Simulation summary

DFT-HSE06 run on diamond-cubic germanium in Fd-3m, No. 227, interstitial F atom complexed with As at a substitutional site, C_3v configuration in the 0 charge state, lattice constants fixed at measured values (remark: the cell may be too small) finished: bond length F-Ge (the shortest at the defect, 64-site cell, one k-point) = 1.999 Å